DFT results

| compound | symmetry | system | theory | remark | result |
|---|---|---|---|---|---|
| Ba2TiMnSe6 | P-3m1, no. 164 | (10-10)-oriented surface, 18.0 Å film | PBEsol | not the ground state | density of states N(E) averaged over approximately EF ± 0.2 eV 0.326 states/eV per atom; spin polarization P close to the Fermi level -3.45 %; highest spin magnetic moment among all atomic sites 2.686 μ_B |
| La2Y2Zn3Ga | R3m | - | r2SCAN-L | - | density of states N(E) averaged over approximately EF ± 0.4 eV 0.895 states/eV per atom |